Calculated properties

| Compound | Space group | Case | Functional | Remark | Result |
|---|---|---|---|---|---|
| Ag3Cu3Pt | Cmcm | +1% biaxial strain parallel to (100), zero out-of-plane strain | DFT (PBEsol) | - | density of states within about 0.4 eV of the Fermi level 0.304 states/eV per atom; energy relative to the unstrained cell 2.669 meV/atom; mean in-plane stress, positive in tension 3.143 GPa |
| Ga2O7Si2 | C2/m | -2.4% axial strain in the [001] direction | DFT-LDA | - | electron effective mass 0.39 electron masses |
| C7H5Br2NO2 | P-1 | -3% axial strain in the [001] direction | rVV10 | doubtful | electron effective mass 5.39 electron masses |
| Al8As4GaInP6 | Pm | +1.5% (001) biaxial strain | HSE06 hybrid DFT | - | calculated band gap 2.13 eV |